Calculated properties

With HSE06 on r2SCAN geometries, we obtain for an In atom (bonded to 5 O and 1 H; to 6 O without the defect; 2.21 Å from the defect) at an O vacancy holding one H (charge -1; as H on metal; the missing O was bonded to 4 In; nearest metals In at 2.2 Å, In at 2.2 Å, In at 2.2 Å, In at 2.3 Å and In at 3.6 Å) in amorphous In-Ga-Zn oxide (In:Ga:Zn = 10:1:1) (remark: such values missed their lab check, which had only other elements; a learned potential made the glass; it may ionize in a larger cell; metals trap two of the electrons, and in HSE06 such forms are almost never as stable as charge +1; the sign means little, as η is near 1) a QCC C_Q for In-115 of -240 MHz.
With LAK on r2SCAN geometries, we obtain for an In atom (with a share of the trapped electrons; neighbours O at 2.21 and 2.41 Å; nearest metal Zn at 3.42 Å; 3.1 Å from the defect) at interstitial H (charge -1; as a hydroxyl; nearest metals Ga at 2.4 Å, In at 2.5 Å, In at 2.7 Å, In at 2.9 Å and In at 3.1 Å) in amorphous InGaZnO4 (remark: such values missed their lab check, which had only other elements; a learned potential made the glass; metals trap two of the electrons, and in HSE06 such forms are almost never as stable as charge +1; includes a lasting rearrangement of the glass) a QCC C_Q for In-115 of -305 MHz and an asymmetry parameter of the nuclear quadrupole interaction of 0.55.
Calculations on an In atom (bonded to 6 O; 3.25 Å from the defect) at interstitial H (charge +1; as a hydroxyl; nearest metals In at 2.6 Å, In at 2.7 Å, Zn at 2.9 Å, In at 3.2 Å and In at 3.3 Å) in amorphous indium gallium zinc oxide with an atomic ratio of In:Ga:Zn = 4:2:3 with r2SCAN meta-GGA (remark: such values missed their lab check, which had only other elements; a learned potential made the glass) yield a QCC C_Q for In-115 of -98 MHz and an asymmetry parameter of the nuclear quadrupole interaction of 0.21.
Calculations on an In atom (bonded to 5 O at 2.03 to 2.28 Å) in amorphous indium gallium zinc oxide with an atomic ratio of In:Ga:Zn = 5:1:3 (sample 3, generated by quenching, no defect introduced) with LAK on r2SCAN geometries (remark: such values missed their lab check, which had only other elements; a learned potential made the glass) yield a QCC C_Q for In-115 of 175 MHz.
Calculations on an In atom (bonded to 6 O at 2.14 to 2.32 Å) in amorphous In-Ga-Zn oxide (In:Ga:Zn = 3:1:2) (defect-free, quenched sample 6) with LAK on r2SCAN geometries (remark: such values missed their lab check, which had only other elements; a learned potential made the glass) yield a QCC C_Q for In-115 of -128 MHz.
Calculations on an In atom (bonded to 6 O; to 5 O without the defect; 3.85 Å from the defect) at interstitial H (charge -1; as H on metal; nearest metals Zn at 1.6 Å, In at 1.8 Å, In at 3.2 Å, In at 3.4 Å and Ga at 3.5 Å) in amorphous indium gallium zinc oxide with an atomic ratio of In:Ga:Zn = 2:1:1 with LAK on r2SCAN geometries (remark: such values missed their lab check, which had only other elements; a learned potential made the glass; usually not the lowest form at this charge; includes a lasting rearrangement of the glass) yield a QCC C_Q for In-115 of 171 MHz.
Calculations on an In atom (bonded to 5 O at 2.05 to 2.19 Å) in a-InZnO (In:Zn = 5:1) (sample 2, generated by quenching, no defect introduced) with LAK on r2SCAN geometries (remark: such values missed their lab check, which had only other elements; a learned potential made the glass) yield a QCC C_Q for In-115 of -190 MHz.
Calculations on an In atom (bonded to 6 O; to 5 O without the defect; 3.74 Å from the defect) at interstitial H (charge +1; as a hydroxyl; nearest metals In at 2.5 Å, In at 2.6 Å, In at 2.7 Å, In at 2.7 Å and In at 2.7 Å) in amorphous In2O3 with HSE06 on r2SCAN geometries (remark: such values missed their lab check, which had only other elements; a learned potential made the glass) yield a QCC C_Q for In-115 of -174 MHz.
Calculations on an In atom (bonded to 6 O at 2.11 to 2.47 Å) in amorphous indium gallium zinc oxide with an atomic ratio of In:Ga:Zn = 4:1:1 (sample 1, generated by quenching, no defect introduced) with HSE06 on r2SCAN geometries (remark: such values missed their lab check, which had only other elements; a learned potential made the glass) yield a QCC C_Q for In-115 of -194 MHz.
With r2SCAN meta-GGA, we obtain for an In atom (bonded to 6 O; 3.93 Å from the defect) at an O vacancy holding two H (charge 0; as two H on metals; the missing O was bonded to 1 In, 1 Ga and 1 Zn; nearest metals Zn at 1.9 Å, Ga at 1.9 Å, In at 2.3 Å, Zn at 3.4 Å and Zn at 3.5 Å) in amorphous indium gallium zinc oxide with an atomic ratio of In:Ga:Zn = 5:1:6 (remark: such values missed their lab check, which had only other elements; a learned potential made the glass) a QCC C_Q for In-115 of 127 MHz and an asymmetry parameter of the nuclear quadrupole interaction of 0.73.
With HSE06 on r2SCAN geometries, we obtain for an In atom (bonded to 5 O; 3.57 Å from the defect) at an O vacancy holding one H (charge -1; as H on metal; the missing O was bonded to 2 Ga and 1 Zn; nearest metals Zn at 1.9 Å, Ga at 2.0 Å, Ga at 2.7 Å, Ga at 3.2 Å and In at 3.4 Å) in amorphous In-Ga-Zn oxide (In:Ga:Zn = 1:3:2) (remark: such values missed their lab check, which had only other elements; a learned potential made the glass; metals trap two of the electrons, and in HSE06 such forms are almost never as stable as charge +1) a QCC C_Q for In-115 of 189 MHz.
With r2SCAN meta-GGA, we obtain for an In atom (with a share of the trapped electrons; neighbours O at 2.12, 2.31, 2.34, 2.37 and 2.48 Å; nearest metal In at 2.98 Å; 1.89 Å from the defect) at an O vacancy (charge 0; the missing O was bonded to 3 In; nearest metals In at 1.7 Å, In at 1.9 Å, In at 2.6 Å, Ga at 3.4 Å and Ga at 3.5 Å) in amorphous In-Ga oxide (In:Ga = 1:1) (remark: such values missed their lab check, which had only other elements; a learned potential made the glass) a QCC C_Q for In-115 of -267 MHz and an asymmetry parameter of the nuclear quadrupole interaction of 0.23.
Calculations on an In atom (bonded to 5 O; 3.53 Å from the defect) at an O vacancy (charge +2; the missing O was bonded to 2 In, 1 Ga and 1 Zn; nearest metals Zn at 2.5 Å, In at 2.8 Å, Ga at 2.8 Å, In at 3.3 Å and In at 3.5 Å) in amorphous In-Ga-Zn oxide (In:Ga:Zn = 3:2:1) with LAK on r2SCAN geometries (remark: such values missed their lab check, which had only other elements; a learned potential made the glass; includes a lasting rearrangement of the glass; the sign means little, as η is near 1) yield a QCC C_Q for In-115 of 159 MHz.
With r2SCAN meta-GGA, we obtain for an In atom (bonded to 6 O; 2.55 Å from the defect) at interstitial H (charge -1; as a hydroxyl; nearest metals Zn at 2.4 Å, Zn at 2.5 Å, In at 2.6 Å, In at 2.6 Å and In at 2.8 Å) in amorphous In-Zn oxide (In:Zn = 1:2) (remark: such values missed their lab check, which had only other elements; a learned potential made the glass; it may ionize in a larger cell; metals trap two of the electrons, and in HSE06 such forms are almost never as stable as charge +1; includes a lasting rearrangement of the glass) a QCC C_Q for In-115 of -137 MHz and an asymmetry parameter of the nuclear quadrupole interaction of 0.78.
Calculations on an In atom (bonded to 4 O; to 5 O without the defect; 2.16 Å from the defect) at an O vacancy (charge 0; the missing O was bonded to 2 In and 2 Zn; nearest metals In at 1.7 Å, Zn at 2.1 Å, In at 2.2 Å, Zn at 2.6 Å and Ga at 3.2 Å) in amorphous In-Ga-Zn oxide (In:Ga:Zn = 3:1:1) with LAK on r2SCAN geometries (remark: such values missed their lab check, which had only other elements; a learned potential made the glass) yield a QCC C_Q for In-115 of 317 MHz.
With HSE06 on r2SCAN geometries, we obtain for an In atom (with a share of the trapped electrons; neighbours O at 2.09, 2.22, 2.25 and 2.47 Å; nearest metal Zn at 2.91 Å; 3.88 Å from the defect) at an O vacancy holding one H (charge -1; as H on metal; the missing O was bonded to 1 In and 3 Zn; nearest metals Zn at 2.0 Å, Zn at 2.1 Å, Zn at 2.4 Å, In at 2.5 Å and Zn at 3.1 Å) in a-InZnO (In:Zn = 1:3) (remark: such values missed their lab check, which had only other elements; a learned potential made the glass; it may ionize in a larger cell; metals trap two of the electrons, and in HSE06 such forms are almost never as stable as charge +1; includes a lasting rearrangement of the glass) a QCC C_Q for In-115 of -275 MHz and an asymmetry parameter of the nuclear quadrupole interaction of 0.73.
Calculations on an In atom (bonded to 4 O; to 5 O without the defect; 2.74 Å from the defect) at an O vacancy (charge +2; the missing O was bonded to 3 In and 1 Zn; nearest metals In at 2.1 Å, In at 2.2 Å, Zn at 2.3 Å, In at 2.7 Å and Zn at 3.2 Å) in a-InZnO (In:Zn = 2:1) with HSE06 on r2SCAN geometries (remark: such values missed their lab check, which had only other elements; a learned potential made the glass; includes a lasting rearrangement of the glass) yield a QCC C_Q for In-115 of -372 MHz.
Calculations on an In atom (bonded to 5 O; 2.84 Å from the defect) at an O vacancy (charge +2; the missing O was bonded to 1 In, 1 Ga and 1 Zn; nearest metals In at 2.8 Å, Zn at 2.9 Å, Ga at 3.1 Å, In at 3.3 Å and Ga at 3.5 Å) in amorphous indium gallium zinc oxide with an atomic ratio of In:Ga:Zn = 2:3:1 with LAK on r2SCAN geometries (remark: such values missed their lab check, which had only other elements; a learned potential made the glass; includes a lasting rearrangement of the glass) yield a QCC C_Q for In-115 of 458 MHz.
With r2SCAN meta-GGA, we obtain for an In atom (bonded to 6 O; to 5 O without the defect; 2.90 Å from the defect) at interstitial H (charge +1; as a hydroxyl; nearest metals Zn at 2.3 Å, Zn at 2.4 Å, Ga at 2.5 Å, In at 2.9 Å and In at 2.9 Å) in amorphous In-Ga-Zn oxide (In:Ga:Zn = 2:1:3) (remark: such values missed their lab check, which had only other elements; a learned potential made the glass) a QCC C_Q for In-115 of -408 MHz and an asymmetry parameter of the nuclear quadrupole interaction of 0.26.